Compound	Space group	System	Theory	Remark	Result
Al(CH2CHCH2)(C2H5)2(a) → Al(CH2CHCH2)(C2H5)(a) + C2H5(a), CoAl(110), Al/Co termination	-	-	harmonic transition-state theory on rev-vdW-DF2	this method missed its lab check on barriers; close to its periodic image, so may depend on the cell's size; the barrier may be far too high, as the path may not begin at the reactant's lowest pose; the path may not begin at the reactant's pose	log10 of the reverse rate coefficient in s⁻¹ per surface site at 300 °C, for unit coverages of the reacting species 5.8; reactive sticking coefficient at 300 °C (log10) 0.0
amorphous form of InGaZnO4	-	O atom (bonded to 2 Ga and 2 Zn; 2.48 Å from the defect) at interstitial H (charge -1; as H on metal; nearest metals In at 2.1 Å, In at 2.1 Å, Zn at 2.7 Å, Ga at 2.7 Å and In at 2.7 Å)	HSE06 on r2SCAN geometries	such values missed their lab check; a learned potential made the glass; usually not the lowest form at this charge	¹⁷O NMR quadrupolar coupling parameter C_Q -3.49 MHz
V_N at a (21-30) 180° domain wall in wurtzite AlN	-	IDB* domain wall, kink-to-kink distance 2½ cells, step carried by the kinks already present, charge state q = +1, planar defect density of 1 per 123 Å² of wall	LDA on r2SCAN+rVV10 geometries	not checked against measurements; uncorrected for its images' field, which can attract the wall	activation energy of the single wall step that crosses the defect, taken in the easier direction 0.808 eV; ΔE‡ of the domain-wall step through the defect, harder direction 0.812 eV; overall energy barrier for the domain wall to pass the defect, easier direction 1.670 eV; E_a for domain-wall motion past the defect (overall, hard direction) 1.670 eV
the aqueous conversion of [Mn(HPO4)(H2O)5] (octahedral, sextet, ligand bound by 1 phosphoryl O, protonated at phosphoryl O) to [Mn(HPO4)(H2O)4] (trigonal bipyramidal, sextet, ligand bound by 1 phosphoryl O, protonated at phosphoryl O)	-	balanced by liquid water; ligand, in any protonation state: phosphate	LC-ωPBE-D3(BJ)/SMD//B3LYP-D4 with no outer waters	not checked against measurements	standard free energy change ΔG° at 25 °C 4.4 kJ/mol
aqueous [Zn(C3H6NO3)(H2O)4]⁺	-	octahedral, singlet, ligand bound by 1 amine N and 1 carboxyl O, protonated at alcohol O; ligand, in any protonation state: L-serinate	B3LYP-D4/C-PCM with 12 explicit outer waters	-	average distance from zinc to the coordinated carboxyl oxygen 2.112 angstrom; mean length of the Zn–N bonds to the ligand's amine donors 2.138 angstrom; average Zn–OH₂ bond length 2.157 angstrom; number of hydrogen bonds accepted from the solute by outer-shell water molecules 9; H-bond count with outer waters (solute as acceptor) 5
4H-carborundum	-	Fe_{Si}, 4H polytype, hexagonal silicon site, q = -1, 5 unpaired spins	DFT (PBEsol)	-	on-site spring constant k_min of iron in the most compliant direction 16.4 eV/Å²; intermediate principal on-site spring constant k_mid of iron 16.8 eV/Å²; largest eigenvalue of the on-site force-constant matrix of Fe 16.8 eV/Å²
alpha-quartz silicon(IV) oxide	P3221	C_{O}, charge +1, spin 1/2, about C1 symmetry, nucleus: O with 2 Si at 1.61 Å, 2.84 Å from the atom with the most spin	HSE06 hybrid DFT	this charge is never the stable one	oxygen-17 hyperfine interaction tensor eigenvalue closest to zero -5.67 MHz; intermediate-magnitude principal value of the ¹⁷O hyperfine tensor -5.78 MHz; oxygen-17 hyperfine interaction tensor eigenvalue farthest from zero -17.1 MHz; core correction A_1c to the ¹⁷O Fermi-contact hyperfine coupling 2.78 MHz
Σ83 (735)[11-2] symmetric tilt grain boundary in diamond-cubic Si	-	-	DFT (PBEsol)	from thin grains and few k-points, so it can be tenths of an eV off	highest occupied level relative to the bulk valence band maximum -0.10 eV; lowest unoccupied level relative to the bulk CBM 0.21 eV
N2(ads) on RhAl(110) with Al/Rh termination	-	-	rev-vdW-DF2	this method missed its lab check	E_ad (negative = bound) -0.56 eV; formation energy (reference species: NH3(g), H2(g)) 1.13 eV
monoclinic hafnium(IV) oxide	P21/c	F_{O}–V_{O} pair, charge -1, on the O site with 4 Hf at 2.14 to 2.25 Å and the O site with 3 Hf at 2.04 to 2.14 Å, atom: F with 3 Hf at 2.11 to 2.25 Å and 4 O at 2.52 to 2.73 Å, part of the defect	r2SCAN meta-GGA	-	ground-state q_Bader(F) -0.80 e
amorphous In-Ga-Zn-O (In:Ga:Zn = 1:3:6)	-	O atom (bonded to 2 Ga and 1 Zn; 2.86 Å from the defect) at an O vacancy holding two H (charge +2; as one H on metal and a hydroxyl; the missing O was bonded to 1 In, 1 Ga and 1 Zn; nearest metals Ga at 2.1 Å, Zn at 2.5 Å, In at 2.7 Å, Zn at 3.3 Å and Ga at 3.5 Å)	HSE06 on r2SCAN geometries	such values missed their lab check; a learned potential made the glass	¹⁷O NMR quadrupolar coupling parameter C_Q 4.96 MHz
near-interface Ga dangling bond backed by three N, Si3N4 on the polar faces of GaN	-	0.6 Å into the GaN from interface 1, the Ga face, (0001), of GaN against Si3N4, total charge 0, reaction: Ga-H + HF → Ga-F + H2	r2SCAN+rVV10	one path at one site in one model; a doubtful saddle; no saddle lies above both ends; not checked against measurements	forward reaction barrier 0.00 eV; reverse reaction barrier 0.88 eV